Compound, Space group, Theory, Result
La2SiI, #194, r²SCAN, calculated energy band gap 0.00 eV
TlInS2 (thallium indium sulfide), #227, r2SCAN+rVV10, crystal density 6.76 g/cc; energy above the convex hull of competing phases 71 meV atom⁻¹; cohesion energy 3.43 eV atom⁻¹
D03 Mg3La, -, r²SCAN, r2SCAN electron-phonon resistivity at 300 K in the lowest-resistivity direction 20.24 micro-ohm cm
KCu2S2 (potassium copper sulfide), #139, PBEsol, E_f -0.60 eV atom⁻¹